DFT results

When bis(ethylcyclopentadienyl)ruthenium adsorbed on a full inhibitor layer of acetylacetone (enol) (bound by Hacac → C5H7O2* + ½ H2; 2.7 per nm²) on pristine W(110) (1.48 nm² of surface per supercell) is calculated with rev-vdW-DF2//r2SCAN+rVV10 (remark: not checked against measurements), the molecular adsorption energy (negative if bound) is -0.67 eV.
We ran optB88-vdW//r2SCAN+rVV10 on (cyclopentadienyl)tris(dimethylamido)hafnium adsorbed on a full inhibitor layer of ethanethiol (bound by EtSH + OH* → C2H5S* + H2O; 3.3 per nm²) on amorphous HfO$_{2}$ surface with an OH density of 6.7 nm⁻² (1.19 nm² of surface per supercell) (remark: not checked against measurements; one patch of a glass that a learned potential made) and found that its molecular adsorption energy (negative if bound) is -1.14 eV.
When HfCl4 adsorbed on a full inhibitor layer of (dimethylamino)trimethylsilane (bound by SiMe3(NMe2) + H* → SiC3H9* + C2H7N; 2.0 per nm²) on β-Si$_{3}$N$_{4}$(0001) with 6.0 × 10¹⁴ cm⁻² OH and 6.0 × 10¹⁴ cm⁻² NH (1.50 nm² of surface per supercell) is calculated with HSE06-D3(BJ)//r2SCAN+rVV10 (remark: not checked against measurements; the slab has a lower form), the molecular adsorption energy (negative if bound) is -0.45 eV.
We ran rev-vdW-DF2//r2SCAN+rVV10 on methoxo(methyl)bis(methylcyclopentadienyl)hafnium adsorbed on a full inhibitor layer of ethanol (bound by EtOH → C2H5O* + ½ H2; 4.7 per nm²) on bare Cu(111) (1.48 nm² cell) (remark: not checked against measurements) and found that its molecular adsorption energy (negative if bound) is -0.55 eV.
We ran r2SCAN+rVV10 on tricarbonyl(cycloheptatriene)molybdenum adsorbed on a full inhibitor layer of acetic acid (bound by AcOH → C2H3O2* + ½ H2; 5.6 per nm²) on bare TiN(100) surface (1.78 nm² of surface per supercell) (remark: not checked against measurements) and found that its molecular adsorption energy (negative if bound) is -0.64 eV.
When bis(ethylcyclopentadienyl)ruthenium adsorbed on a full inhibitor layer of aniline (bound by aniline + OH* → C6H6N* + H2O; 4.5 per nm²), less one molecule per cell, on amorphous Al$_{2}$O$_{3}$ surface with an OH density of 7.2 nm⁻² (1.11 nm² of surface per supercell) is calculated with r2SCAN+rVV10 (remark: not checked against measurements; crowded by its periodic images; one patch of a glass that a learned potential made; the slab has a lower form), the molecular adsorption energy (negative if bound) is -0.73 eV.
When Mo(CO)6 adsorbed on a full inhibitor layer of 1,2,4-triazole (bound by triazole + OH* → C2H2N3* + H2O; 3.4 per nm²) on amorphous SiO$_{2}$ surface with an OH density of 4.1 nm⁻² (1.45 nm² of surface per supercell) is calculated with ωB97M-V//r2SCAN+rVV10 (remark: not checked against measurements; one patch of a glass that a learned potential made; the slab has a lower form), the molecular adsorption energy (negative if bound) is -0.64 eV.
When MoOCl4 adsorbed on a full inhibitor layer of acetic acid (bound by AcOH → C2H3O* + O* + ½ H2; 3.9 per nm²) on bare Mo(110) (1.54 nm² cell) is calculated with r2SCAN+rVV10 (remark: not checked against measurements), the molecular adsorption energy (negative if bound) is -2.14 eV.
When bis(ethylcyclopentadienyl)ruthenium adsorbed on (0001)-oriented Ru with a (2×2) superstructure of hcp-bound O (one O per four surface Ru atoms) (1.01 nm² of surface per supercell) is calculated with rev-vdW-DF2//r2SCAN+rVV10 (remark: not checked against measurements; crowded by its periodic images), the molecular adsorption energy (negative if bound) is -1.20 eV.